Q: What does PBEsol give for the band of the O-H stretch of hydrogen-bonded OH bonded to Si (one mode per cell) at the reacting site after the step O-Ru(C5H5)* + HCOOH → O-Ru(O2CH)* + CpH (earlier: RuCp2 binds at O-H and loses Cp as CpH) on α-cristobalite SiO2(101) surface with 4.9 single silanol groups per nm² (slab model with a cell area of 1.6 nm²) (remark: such values missed their lab check in r2SCAN+rVV10; the product may have lower forms)?
A: The harmonic vibrational frequency is 3243 cm-1.

Task: estimate the rev-vdW-DF2 result for the band of the antisymmetric stretch of H bonded to Ge and Si (one mode per cell) at the reacting site after the step Ge2H6(g) → Ge2H5* + H* (at the two atoms of one dimer (bare Ge and bare Ge)) on clean, 2×1-reconstructed (001) face of silicon (slab model with a cell area of 2.4 nm²) (remark: the product may have lower forms).
Answer: harmonic vibrational frequency 1598 cm-1

Task: estimate the r²SCAN+rVV10 result for the band of the bend of OH bonded to two Hf (the 3rd highest in wavenumber of 3 such; one mode per cell) at the reacting site after the step O-H* + Si2Cl6 → O-Si(SiCl3)Cl2* + HCl (SiCl3 = trichlorosilyl) on hydroxylated m-HfO2(-111) (2.3 terminal OH and 2.3 μ-OH per nm²) (slab model with a cell area of 1.3 nm²) (remark: such values missed their lab check in r2SCAN+rVV10; the product may have lower forms; less sure, as it couples to atoms that were held).
Answer: harmonic vibrational frequency 812 cm-1 and harmonic frequency of the deuterated isotopologue (D replacing H) 593 cm-1